Simulation summary

Hf2Si (I4/mcm), (100) surface, 6.5 Å film by HISS (remark: doubtful: it includes the strain energy of another functional's geometry) => surface energy 2.91 J m-2
Ag2As2Si (I-42d), (110) surface plane, 7.2 Å slab by DFT (r2SCAN) => surface energy 0.54 J m-2
C3Hf2Zr2 (P-1), (001) surface plane, 16.8 Å slab by DFT-PBEsol => surface energy 2.20 J m-2
ZnTiO3 (Cmc21), (010) surface, 6.8 Å film by SevenNet-l3i5 (machine-learned potential) => surface energy 0.32 J m-2
AlIn4N5 (Cm), (010) surface plane, 6.9 Å slab by TM (remark: doubtful: it includes the strain energy of another functional's geometry) => surface energy 1.63 J m-2
InIr4Sc5 (P4/mmm), (110) surface plane, 4.4 Å slab by DFT (r2SCAN) => surface energy 1.57 J m-2
CGe3 (Imm2), (100) surface plane, 9.3 Å slab by BEEF-vdW (remark: doubtful: it includes the strain energy of another functional's geometry) => surface energy -0.23 J m-2
CaGa2Ni (Cmcm), (001) surface plane, 6.9 Å slab by DFT (r2SCAN) => surface energy 1.20 J m-2
BrHK2O (P2_1/m), (010) surface plane, 6.3 Å slab by DFT-PBEsol => surface energy 0.28 J m-2
La2Mg5Y (I4/mmm), (110) surface plane, 7.7 Å slab by PET-MAD-S 1.6 (machine-learned potential) => surface energy 0.84 J m-2
GaPtTi (P6_3/mmc), (11-20) surface plane, 8.7 Å slab by TM (remark: doubtful: it includes the strain energy of another functional's geometry) => surface energy 2.22 J m-2
Ag2GeHgS2Se2 (Fmm2), (110) surface plane, 14.4 Å slab by DFT-PBEsol => surface energy 0.44 J m-2
Ti7Rh (Immm), (100) surface, 7.7 Å film by hybrid DFT (HSE06) (remark: doubtful: it includes the strain energy of another functional's geometry) => surface energy 2.11 J m-2
CuPd2 (I4/mmm), (110) surface plane, 9.6 Å slab by DFT-PBEsol => surface energy 1.91 J m-2
N4TaTi4 (I4/m), (100) surface plane, 10.0 Å slab by r2SCAN+D3(BJ)-ATM+SOC (remark: doubtful: it includes the strain energy of another functional's geometry) => surface energy 2.74 J m-2
Ti4VBi2 (I4/mcm), (100) surface, 10.4 Å film by DFT-PBEsol => surface energy 1.50 J m-2